BaSe$_{2}$ (barium diselenide) (C2/c, No. 15) | the study of doping limits (r²SCAN+rVV10, against HSE06's band edges) | depth of the n-type pinning level below the bottom of the conduction band 0.15 eV | E$_{pin}$(p-type) − E$_{VBM}$ -0.35 eV
La$_{3}$Ag$_{3}$Sb$_{4}$ (lanthanum silver antimonide) (I$\bar{4}$3d, No. 220) | the study of doping limits (r²SCAN, against HSE06's band edges) | depth of the n-type pinning level below the bottom of the conduction band 0.27 eV | E$_{pin}$(p-type) − E$_{VBM}$ -0.33 eV
MgSnP$_{2}$ (magnesium tin phosphide) (I$\bar{4}$2d, No. 122) | the study of doping limits (r²SCAN, against HSE06's band edges) | depth of the n-type pinning level below the bottom of the conduction band 0.178 eV | E$_{pin}$(p-type) − E$_{VBM}$ 0.65 eV
ordered Hg$_{0.75}$Cd$_{0.25}$S (I$\bar{4}$2m, No. 121) | the study of doping limits (r²SCAN+rVV10, against HSE06's band edges) | depth of the n-type pinning level below the bottom of the conduction band -0.76 eV | E$_{pin}$(p-type) − E$_{VBM}$ -0.09 eV